{"compound": "AuAg3", "space_group": "Cmcm", "method": "HSE06", "electronic density of states near the Fermi level (within about 0.2 eV) [states/eV per atom]": 0.248}
{"compound": "NpS (neptunium monosulfide)", "space_group": "Fm-3m", "lab value": "ordered moment 0.9 μB (for Np, 4.2 K)", "method": "HSE06", "electronic density of states near the Fermi level (within about 0.2 eV) [states/eV per atom]": 0.864, "degree of spin polarisation around E_F [%]": 50.13, "largest local spin magnetic moment μ_spin [Bohr magnetons]": 3.294}
{"compound": "ordered Ge0.3125Si0.6875", "space_group": "Cm", "system": "neutral silicon vacancy (site 3 of 11), supercell of 32 atoms", "method": "HSE06", "calculated ε(lowest unoccupied) − ε(highest occupied) [eV]": 0.000}
{"compound": "Cd7S2Te5", "space_group": "R3m", "method": "r2SCAN", "lattice constant a [Å]": 4.500, "unit cell dimension c [Å]": 77.28}
{"compound": "CmCd3O4", "space_group": "Pm-3m", "method": "PBEsol", "Voigt–Reuss–Hill shear modulus [GPa]": 45.88, "modulus of elasticity (Hill average) [GPa]": 123.8, "maximum zone-centre vibrational frequency of the computational cell [cm⁻¹]": 275.5, "largest local spin magnetic moment μ_spin [Bohr magnetons]": 6.320, "enthalpy of mixing ΔH_mix from the Fm-3m end members CmO and CdO [meV/atom]": -61.10, "Voigt-Reuss-Hill Poisson ratio ν_VRH": 0.349}
{"compound": "La5Sn3O", "space_group": "Fmmm", "system": "oxygen-site sulfur, 1 in every 4 substituted", "method": "HSE06", "remark": "doubtful: it includes the strain energy of another functional's geometry", "substitution energy E_sub [eV]": 2.89}
{"compound": "Zr5CoPb3", "space_group": "P63/mcm", "system": "cobalt-site copper, 1 in every 4 substituted", "method": "r2SCAN+rVV10", "electronic density of states near the Fermi level (within about 0.4 eV) [states/eV per atom]": 0.819}
{"compound": "Fe5Si", "space_group": "P4/mmm", "method": "LDA", "electronic density of states near the Fermi level (within about 0.2 eV) [states/eV per atom]": 0.770, "degree of spin polarisation around E_F [%]": -51.93, "largest local spin magnetic moment μ_spin [Bohr magnetons]": 2.601}
{"compound": "Y3Pt2Si3", "space_group": "Cmcm", "method": "PBEsol", "bulk modulus K [GPa]": 122}
{"compound": "Sr4PSbICl", "space_group": "P2/m", "method": "r2SCAN", "electron effective mass m* [m_e]": 0.40}
{"compound": "ordered Cd0.5Zn0.5Te", "space_group": "P-4m2", "system": "zinc-site manganese, 1 in every 8 substituted", "method": "r2SCAN", "net μ_spin per cell [Bohr magnetons]": 5, "largest local spin magnetic moment μ_spin [Bohr magnetons]": 4.509}
{"compound": "AsP", "space_group": "P3m1", "system": "sheet, 2 layers", "method": "v2-sregTM", "remark": "doubtful", "electron affinity [eV]": 4.74}
{"compound": "Rb2NaCrCl6", "space_group": "Fm-3m", "method": "r2SCAN", "largest local spin magnetic moment μ_spin [Bohr magnetons]": 2.907}
{"compound": "Cu2SnS3 (dicopper tin trisulfide)", "space_group": "Imm2", "system": "(010)-oriented surface, 5.7 Å thick", "method": "PBEsol", "calculated electronic band gap [eV]": 0.51}
{"compound": "Li2ZnGeO4", "space_group": "Pmn21", "system": "(010) surface, 11.0 Å film", "method": "HISS", "E_vac − E_VBM [eV]": 8.00}
{"compound": "Pt3Se4Te2", "space_group": "R3", "system": "tellurium-site sulfur (site 2 of 2), 1 in every 8 substituted", "method": "HSE06+D3(BJ)", "electronic density of states near the Fermi level (within about 0.4 eV) [states/eV per atom]": 0.205}
{"compound": "ordered Mg2PtIn0.5Al0.5", "space_group": "P-6m2", "system": "(11-20)-oriented surface, 11.2 Å thick", "method": "HSEsol", "calculated electronic band gap [eV]": 0.00}
{"compound": "alpha-molybdenum diboride", "space_group": "P6/mmm", "system": "boron-site fluorine, 1 in every 16 substituted", "method": "LDA", "electronic density of states near the Fermi level (within about 0.4 eV) [states/eV per atom]": 0.449}
{"compound": "Cu2Ge3O8", "space_group": "C2/m", "system": "(100) surface, 14.4 Å film", "method": "mBEEF", "remark": "not the ground state", "E_vac − E_VBM [eV]": 6.20}
{"compound": "Ti3Ni2Si4", "space_group": "C2/m", "method": "MACE-MPA-0 (machine-learned potential)", "softest optical mode frequency at q = 0 (negative if unstable) [cm⁻¹]": 117.2}
{"compound": "YV2Al4", "space_group": "I4/mmm", "method": "PET-OMat-S (machine-learned potential)", "softest optical mode frequency at q = 0 (negative if unstable) [cm⁻¹]": 135.8}
{"compound": "hexagonal perovskite Ba5Ta4O15", "system": "tantalum-site tin (3-fold site), 1 in every 4 substituted", "method": "LDA", "remark": "doubtful: it includes the strain energy of another functional's geometry", "substitution energy E_sub [eV]": 7.71}
{"compound": "Ca9Mg9Pd17AuSi18", "space_group": "R3m", "method": "HSE06", "electronic density of states near the Fermi level (within about 0.4 eV) [states/eV per atom]": 0.341}
{"compound": "CuIn2Se3Cl", "space_group": "Cm", "method": "SevenNet-l3i5 (machine-learned potential)", "E_form [eV atom⁻¹]": -0.58}